First-principles data

crystal; space group; case; method; remark; result
amorphous Ga2O3; -; "O atom (bonded to 3 Ga; 2.82 Å from the defect) at interstitial H (charge +1; as a hydroxyl; nearest metals Ga at 2.4 Å, Ga at 2.7 Å, Ga at 3.1 Å, Ga at 3.3 Å and Ga at 3.3 Å)"; r²SCAN; "not checked against measurements; a learned potential made the glass; without the cell's charged background, about 0.2 eV higher per unit of positive charge; with the core hole its sign may differ"; "initial-state O 1s core-level shift (CLS) from the mean O binding energy in the defect-free film 0.01 eV; initial-state O 1s core-level binding energy shift relative to the same atom in the defect-free structure 0.09 eV"
2×1-reconstructed Ge(001), otherwise H-terminated; -; "reaction B(C2H5)2* → BH(C2H5)* + C2H4(g) (β-hydride elimination; the group's β H atom goes to the B atom that bore the alkyl) at the two atoms of one dimer (Ge-B(C2H5)2 and Ge-H), 2.56 nm² cell"; RPBE//r2SCAN+rVV10; not checked against measurements; ΔE_rxn (separated products) 1.17 eV
hydrolytic Ti–N bond scission by H2O in aqueous solution (oxidised titanium nitride surface modelled as a TiF3-NHTi(OH)3 cluster); -; 3 further explicit waters, in pure water, hydrolysis; ωB97M-V/SMD//B3LYP-D4; "this method missed its lab check; the metal has fewer neighbors than in many solids, so may react far more easily than its film; the metal may hold too few waters; ωB97M-V's barriers on metals are below measured ones; forms with a further bridge, which can be much lower, were left out"; "ΔG‡ component at 25 °C from the electronic energy in vacuum 78.9 kJ mol⁻¹; continuum solvation component of the Gibbs free energy barrier at 25 °C -36.8 kJ mol⁻¹; ΔZPVE term in ΔG‡ (25 °C) -9.6 kJ mol⁻¹; thermal enthalpy component of the free energy barrier at 25 °C 1.7 kJ mol⁻¹; −TΔ‡S (25 °C) -3.9 kJ mol⁻¹"
Si₂Ge≡Ge• centre near the SiO2/relaxed Si0.5Ge0.5(001) interface; -; 0.9 Å into the Si0.5Ge0.5 from interface 1, total charge -1, reaction: Ge-H + H in a bond of the channel → bare Ge + H2; r²SCAN; "one path at one site in one model; the bonds that change differ from those named; the same calculation in HSE06 missed its lab check"; "energy of the initial state relative to the neutral dangling bond alone, H2 in the gas and an electron at the conduction edge of Si0.5Ge0.5 -0.12 eV; energy of the transition state relative to the neutral dangling bond alone, H2 in the gas and an electron at the conduction edge of Si0.5Ge0.5 0.29 eV; energy of the final state relative to the neutral dangling bond alone, H2 in the gas and an electron at the conduction edge of Si0.5Ge0.5 0.03 eV"
a-In-Sn-Zn-O (In:Sn:Zn = 1:1:1) containing an H_i defect; -; 150-atom sample no. 3; HSE06 + transition-state theory with r2SCAN prefactors; "a learned potential made the glass; the activation energy is too high, to judge by measurements on In-Ga-Zn oxides"; base-10 logarithm of the defect diffusivity in cm²/s at 300 °C, Fermi energy at the conduction band edge, with trapping at charge -1 -11.9
an extra Zn atom in amorphous Na2Si2O5; -; charge 0, mean over cells' lowest sites; DD-PBE0 on r2SCAN geometries; "not checked against measurements; a learned potential made the glass"; solution energy referenced to the isolated Zn atom 0.30 eV
hafnia (HfO2); Pca21, No. 29; yttrium-zirconium pair (YHf–ZrHf), charge +1, spin 1, about C1 symmetry, nucleus: O with 2 Hf at 2.10 to 2.14 Å, 1 O at 2.31 Å and 1 Y at 2.37 Å, 4.39 Å from the atom with the most spin; r2SCAN on HSE06 geometries; "the electron may be partly the host's own; in a test radical the isotropic part was over 25% off the all-electron value"; "isotropic ¹⁷O hyperfine constant A_iso -38.3 MHz; ¹⁷O anisotropic hfi parameter (A∥ − a)/2 -40.5 MHz"
baddeleyite (zirconium dioxide); -; fluorine-nitrogen pair (FO–NO), charge -1, spin 1/2, on the O site with 4 Zr at a mean 2.21 Å and the O site with 3 Zr at a mean 2.09 Å, about C1 symmetry, nucleus: Zr with 7 O at 2.06 to 2.30 Å, 5.7 Å from the atom with the most spin; r2SCAN on HSE06 geometries; not checked against measurements; ⁹¹Zr nuclear quadrupole coupling constant (NQCC) -23.8 MHz
amorphous As2Se3; -; one CO2 molecule, at one cell's bottleneck, in a ring of 9 As and 8 Se atoms, centred 2.72 Å from the nearest atom of the undisturbed glass, closest contact O to As 2.80 Å; PBE0-D3(BJ) on r2SCAN+rVV10 geometries; "not checked against measurements; a learned potential made the glass; a lower path may be missing"; "activation energy of permeability (peak of the lowest-barrier path across the glass, gas-phase reference) 0.79 eV; ETS − E_min for diffusion (TS: highest point of the easiest path through the glass, min: lowest-energy site) 1.22 eV"
hydrolytic cleavage of the Si–O bond in aqueous Si(OH)F2-OH; -; 3 further explicit waters, in pure water, associative path; DLPNO-CCSD(T)/CBS//B3LYP-D4 plus ωB97M-V/SMD solvation; this method missed its lab check; "activation free energy at 25 °C (largest rise from the reactants or any earlier minimum) 38.0 kJ mol⁻¹; log10 k (Eyring, per bond, k in s⁻¹, 25 °C, pure water) 6.1"
otherwise clean AlAs(110); -; "reaction H2(g) + CH3* → H* + CH4(g) (exchange with a surface group; the molecule's H atom bonds to the surface group's C atom, and the rest of the molecule stays on the surface) at a surface Al atom, a neighbouring As bears H, 1.36 nm² cell"; ωB97M-V//r2SCAN+rVV10; not checked against measurements; "adsorption energy before reaction (negative if bound) -0.16 eV; energy of reaction between isolated reactants and isolated products 0.17 eV; energy of reaction from isolated reactants to adsorbed products, before any product desorbs -0.15 eV; E_des of the gaseous product 0.32 eV"
V_O + H near the interface of a-Hf0.5Zr0.5O2 on a-SiO2; -; 1.2 Å into the amorphous Hf0.5Zr0.5O2 from interface 1; TASK; "one site in one model; shallow levels aren't counted; the passivant doesn't stay bonded at the defect; includes a wider rearrangement of the stack"; "stable charge state at the a-Hf0.5Zr0.5O2 VBM 3 e; equilibrium defect charge in the n-type limit, EF = EC of amorphous Hf0.5Zr0.5O2 1 e"